Simulation summary

## silver aluminum diselenide (space group P4̄m2)
PET-OMat-S (machine-learned potential) results
enthalpy of formation: -0.6 eV per atom

## CoNi₄Zr (space group F4̄3m), at 2.5 GPa
PET-OMat-S (machine-learned potential) results
min. optical phonon freq. at Γ (imag. as negative): 90.97 cm^-1

## AlAsSiSe (space group P3m1)
MACE-MPA-0+D3(BJ) (machine-learned potential) results
remark: without LO-TO splitting
highest Γ-point phonon frequency: 460 cm^-1

## CdF₆He₂Ti (space group Fm3̄m)
HSE06 results
mean atomic volume: 14 Å^3/atom

## zinc silicate (space group Pbam)
PBEsol results
conduction-band effective mass: 0.28 m_0

## ordered Ga₀.₂₅Al₀.₇₅Sb₀.₂₅As₀.₇₅ (space group R3m), -1.2% uniaxial strain along [1-100]
PET-OMAD-S (machine-learned potential) results
min. optical phonon freq. at Γ (imag. as negative): 42.64 cm^-1

## CdS₃Zn₂ (space group Imm2)
PBEsol results
mean atomic volume: 21 Å^3/atom

## Au₂Sc₃Zn₃ (space group P6̄2m)
PET-OMAD-S (machine-learned potential) results
remark: without LO-TO splitting
highest Γ-point phonon frequency: 270 cm^-1

## ordered Sn₀.₅Ge₀.₅ (space group P6̄m2), +0.75% uniaxial strain along [0001]
optB86b-vdW results
electronic DOS in a window of about ±0.2 eV centered on the Fermi energy: 0.056 states/eV per atom

## Li2MgHgBi2 (space group P-4m2)
r²SCAN results
calculated E_g: 0.0 eV

## BrCsLi₂Te (space group I4mm)
PET-OMAD-S (machine-learned potential) results
mean atomic volume: 30 Å^3/atom

## Cu₂LaLuO₂Se₂ (space group P4mm)
PBEsol results
directionally averaged hole effective mass (harmonic mean): 0.490 m_0
polycrystalline shear modulus in the Voigt-Reuss-Hill approximation: 31.92 GPa
E_VRH: 85.63 GPa
C11: 182.5 GPa
C12: 54.27 GPa